Simulation summary

Ga2O3 (R3m), Si substituting for Ga (5-fold site), 1 in 14 / r2SCAN (remark: doubtful) / substitution energy E_sub -0.77 eV
W2GeSi3 (#11) / PET-OMAD-S (machine-learned potential) / lowest zone-center optical phonon frequency (negative if imaginary) 130.3 cm^-1
V2MnSn3Si3 (#5) / PBEsol / average nearest-neighbor distance around Si (CN = 10) 2.750 Å / average nearest-neighbor distance around Sn (CN = 10) 2.761 Å
Ti3MoSi4 (#36), (010) surface plane, 9.9 Å thick film / r²SCAN+SOC (remark: doubtful: it includes the strain energy of another functional's geometry) / surface energy σ 2.43 J m-2